* BaSrTiSnO6 in P4mm: DFT (PBEsol) (remark: doubtful) directionally averaged hole effective mass (harmonic mean) 1.115 mₑ
* FePtNi6 in P4/mmm: DFT (PBE) heat of formation -0.07 eV atom⁻¹
* vanadium mononitride in Fm-3m, in the unit cell of NbN: rSCAN density of states N(E) averaged over approximately EF ± 0.2 eV 1.103 states/eV per atom, avg. Fermi velocity vF 1.922 10⁵ m/s, DOS spin polarization near EF 86.14 %, maximum spin magnetic moment on a single atom 1.805 μB
* Sc2GaN3 in Cm: DFT (PBE) electron effective mass m* 0.72 mₑ
* RuCoNi2Al5 in Pmm2, at 4 GPa: DFT (PBEsol) (remark: doubtful) maximum spin magnetic moment on a single atom 0.884 μB
* L12 TiCo3: SCAN (remark: doubtful) magnetic moment per atom 0.70 μ_B/atom
* beta′-AgZn: DFT (PBE) (remark: without LO-TO splitting) highest Γ-point phonon frequency 145 cm-1
* Ag5CuSn2 in Pm, -1% [010] uniaxial strain: PET-OMat-S (machine-learned potential) cell volume per atom 18.7 Å^3/atom
* Pb2SnSe3 in P-3m1: DFT (PBE) bulk modulus 47 GPa
* L21 AuCuZn2: DFT (PBEsol) density of states N(E) averaged over approximately EF ± 0.2 eV 0.237 states/eV per atom, avg. Fermi velocity vF 13.73 10⁵ m/s
* WSiC2 in P6_3mc: DFT (PBE) density of states N(E) averaged over approximately EF ± 0.2 eV 0.456 states/eV per atom
* SbBP2 in P3m1, at 1.5 GPa: rev-vdW-DF2 a 3.348 angstrom, unit cell dimension c 23.47 angstrom, density ρ 4.253 g/cm3, mean nearest-neighbor separation 2.205 angstrom, minimum distance from P to its nearest neighbors 1.933 angstrom, maximum first-shell P–neighbour separation r_max 2.563 angstrom
* In2Ga2AlP5 in R3m, at 1.5 GPa: PBE+D3 directionally averaged hole effective mass (harmonic mean) 0.216 mₑ
* Sb3AlN3As in P3m1: DFT (PBEsol) cell volume per atom 17.7 Å^3/atom
* TaTiRu2 in P4/mmm, +3% biaxial strain in the (100) plane, other dimensions held: MACE-MPA-0 (machine-learned potential) elastic strain energy 37.45 meV/atom, mean in-plane stress (negative in compression) 12.33 GPa
* barium tin oxide in Imma: r2SCAN meta-GGA (remark: doubtful: it includes the strain energy of another functional's geometry) heat of formation -2.53 eV atom⁻¹
* LiCoSc2 in Fm-3m: DFT-LDA (remark: doubtful: differences from other cells or methods may come from unequal k-meshes, smearings or other settings) lowest ω_opt(Γ) (< 0 if imaginary) 165.2 cm-1
* KBiHf2O6 in Amm2: DFT-LDA calculated E_gap 3.33 eV
* elemental iron in Fm-3m: DFT (PBEsol) density of states N(E) averaged over approximately EF ± 0.2 eV 1.637 states/eV per atom, avg. Fermi velocity vF 3.777 10⁵ m/s, DOS spin polarization near EF -8.26 %, isotropic shear modulus μ (Hill approximation) 188.6 GPa, Hill-averaged Young's modulus 467.1 GPa, elastic constant C11 452.0 GPa [expt.: Fe (Im-3m): shear modulus = 81.6 GPa (293 K); Fe (bcc, Im-3m): Young's modulus = 200 GPa (298 K)]
* InAlS3 in P63/mmc: SevenNet-0 (machine-learned potential) cell volume per atom 21.2 Å^3/atom
* trigonal elemental selenium: PBE+D3(BJ) a 4.061 angstrom, unit cell dimension c 5.134 angstrom, density ρ 5.365 g/cm3, mean nearest-neighbor separation 2.444 angstrom, closest interatomic contact involving selenium 2.444 angstrom [expt.: a = 4.36 Å (hexagonal, 298 K), density = 4.82 g/cm³ (grey, 293 K)]
* spinel germanium(IV) nitride, +0.75% (001) biaxial strain: DFT (PBEsol) lowest ω_opt(Γ) (< 0 if imaginary) 142.8 cm-1
* Sc2Nb2AuAg in P-1, ordered C2/m structure: DFT (PBE) density of states N(E) averaged over approximately EF ± 0.4 eV 0.795 states/eV per atom, total-energy difference E − E(ordered Cm) -1.544 meV/atom
* BiInSe3, sheet: PBE+D3(BJ) calculated E_gap 1.15 eV